Computed values

Crystal	Symmetry	Case	Method	Isotropic hyperfine parameter a for ¹⁷O [MHz]	Anisotropic ¹⁷O hyperfine coupling constant b (A∥ = a + 2b) [MHz]	e²qQ/h for ¹⁷O [MHz]	Site spin magnetisation (Voronoi-cell integration) [electrons]
monoclinic HfO2	P21/c	Nb on Hf's site next to interstitial O, charge -2, spin 1/2, about C1 symmetry, nucleus: O with 1 Nb at 2.03 Å, 3 Hf at 2.11 to 2.82 Å and 1 O at 2.31 Å, 2.03 Å from the atom with the most spin	DD-PBE0 on HSE06 geometries	0.91	-4.02	-2.08	0.023